crystal & symmetry & case & theory & remark & formation energy E_f [eV] \\
\hline
B1 Ca1 Pt3 & P6̄m2 & neutral interstitial hydrogen, 30-atom cell, chemical potentials of the pure elements & DFT-LDA & doubtful: it includes the strain energy of another functional's geometry & 0.12 \\
Ba2 Ge1 Te5 & Cm & neutral tellurium self-interstitial, 32-atom cell, chemical potentials of the pure elements & BEEF-vdW & doubtful: it includes the strain energy of another functional's geometry & 0.54 \\
C2 Hf3 S2 Zr1 & P3m1 & neutral hafnium-site vacancy (site 2 of 3), 32-atom cell, chemical potentials of the pure elements & r²SCAN & - & 3.91 \\
Al2 B1 P3 & Cm & neutral aluminum on the phosphorus site (site 2 of 6), 72-atom cell, chemical potentials of the pure elements & SCAN & doubtful: it includes the strain energy of another functional's geometry & 2.92 \\
Sr2Pd3AlSi4 & P-4m2 & neutral Al interstitial, 30-atom cell, from the pure elements & HSE & doubtful: it includes the strain energy of another functional's geometry & 1.32 \\
As1 In6 N5 & Cm & neutral nitrogen-site vacancy (site 2 of 3), 36-atom cell, chemical potentials of the pure elements & MACE-MPA-0 (machine-learned potential) & - & 0.74 \\
Ga5 In1 P6 & R3 & neutral phosphorus self-interstitial, 24-atom cell, chemical potentials of the pure elements & r²SCAN & - & 3.19 \\
YHf2Zn6 & P6/mmm & neutral Zn-on-Hf antisite, 27-atom cell, from the pure elements & mBEEF & doubtful: it includes the strain energy of another functional's geometry & 1.46 \\
La3 Sn2 Zn2 & Immm & neutral tin-site vacancy, 35-atom cell, chemical potentials of the pure elements & PET-OMat-S (machine-learned potential) & - & 2.66 \\
P1 Ru1 Ta1 & Pnma & neutral phosphorus on the ruthenium site, 24-atom cell, chemical potentials of the pure elements & GGA-PBEsol & - & 2.95 \\
La2 O2 Sn3 Y4 & I4/mmm & neutral yttrium on the tin site (9-fold site), 33-atom cell, chemical potentials of the pure elements & MACE-MPA-0 (machine-learned potential) & - & 3.88 \\
ScTeS & Cmcm & neutral Te-on-Sc antisite, 36-atom cell, from the pure elements & GGA-PBEsol & - & 5.06 \\
Au2 Bi4 Rh1 & C2/m & neutral gold-site vacancy (next to 6 Bi and 2 Rh), 28-atom cell, chemical potentials of the pure elements & HSE & doubtful: it includes the strain energy of another functional's geometry & 0.56 \\
Ca1 Mg1 Y2 & P4mm & neutral yttrium on the magnesium site, 32-atom cell, chemical potentials of the pure elements & HSE & doubtful: it includes the strain energy of another functional's geometry & 0.72 \\
RhCo4Ga5 & P4/mmm & neutral Co vacancy (next to 6 Co and 8 Ga), 40-atom cell, from the pure elements & SevenNet-l3i5 (machine-learned potential) & - & 0.30 \\
Ni6 Ru1 Zn1 & P4/mmm & neutral ruthenium-site vacancy, 32-atom cell, chemical potentials of the pure elements & r²SCAN & doubtful: the cells may be in different spin or electronic states, so their differences needn't come from the stated change & -0.32 \\
Ge6 Se7 Sn2 Te1 & Pm & neutral tellurium self-interstitial, 32-atom cell, chemical potentials of the pure elements & PET-OMat-S (machine-learned potential) & doubtful: it includes the strain energy of another functional's geometry & 2.13 \\
Li3VOF5 & P1 & neutral F vacancy (site 3 of 5), 30-atom cell, from the pure elements & MS-B86bl & doubtful: it includes the strain energy of another functional's geometry & 4.70 \\
Ag3 Au2 & C2/m & neutral silver-site vacancy (site 2 of 2), 30-atom host supercell, Ag-rich regime & r²SCAN & - & 0.81 \\
F1 Sb1 Sr1 Zn1 & P4/nmm & neutral strontium-site vacancy, 32-atom cell, chemical potentials of the pure elements & GGA-PBEsol & doubtful & 3.49 \\
Ga1 N1 Ru1 Sr2 & P4/mmm & neutral strontium-site vacancy, 30-atom cell, chemical potentials of the pure elements & rev-vdW-DF2 & doubtful: it includes the strain energy of another functional's geometry & 1.35 \\
PtPdTeSe3 & Pc & neutral Pd interstitial, 24-atom cell, from the pure elements & HSE & doubtful: it includes the strain energy of another functional's geometry & 1.08 \\
Mn1 O6 Sr1 Te1 & P312 & neutral manganese self-interstitial, 27-atom cell, chemical potentials of the pure elements & r2SCAN+rVV10 & - & 0.02 \\
Ca1 Ir3 Ti2 & P4/mmm & neutral calcium self-interstitial, 54-atom cell, chemical potentials of the pure elements & r2SCAN+SOC & doubtful: it includes the strain energy of another functional's geometry & 5.77 \\